Calculated properties

According to r2SCAN+rVV10, the neutral antimony vacancy in cubic ordered Ga0.25Al0.75Sb [P-43m] (antimony-rich environment) has a formation energy of the unrelaxed defect of 4.23 eV and a ΔM_tot of 0.9 μB.
At the DFT-r2SCAN level, the neutral bismuth vacancy in trigonal BiGaTeO6 [P312] (bismuth-rich environment) shows a formation energy of the unrelaxed defect of 9.06 eV.
According to DFT-r2SCAN, a neutral Ca vacancy in CaAuGa [Pnma] (Ca-rich) has a formation energy of the unrelaxed defect of 2.96 eV.
At the DFT-r2SCAN level, the neutral oxygen vacancy in tetragonal BaSr3Ti4O12 [P4/mmm] (Wyckoff site 2h, x = 0.5, y = 0.5, z = 0.25, oxygen-rich growth) shows a formation energy of the unrelaxed defect of 6.40 eV and a ΔM_tot of 0.0 μB.